First-principles data

tetragonal BaAl2Si3S10 (No. 124); r²SCAN+rVV10; ΔHf -1.15 eV atom⁻¹
hexagonal ReOsB3 (No. 186); DFT (r2SCAN); ΔHf -0.36 eV atom⁻¹
trigonal MgAs2O6 (No. 162); r²SCAN+rVV10; ΔHf -1.84 eV atom⁻¹
hexagonal Ba3SbBO3 (No. 194); hybrid DFT (HSE06); ΔHf -2.42 eV atom⁻¹
rhombohedral Ba2La5Cu10Au2 (No. 166); DFT (r2SCAN); ΔHf -0.29 eV atom⁻¹
monoclinic ordered CsSe1.5S0.5 (No. 14); r²SCAN+rVV10; ΔHf -0.83 eV atom⁻¹
orthorhombic LiZn2GaS4 (No. 31); r²SCAN+rVV10; ΔHf -1.08 eV atom⁻¹
MnIr2 (Cmcm); DFT (r2SCAN); ΔHf -0.22 eV atom⁻¹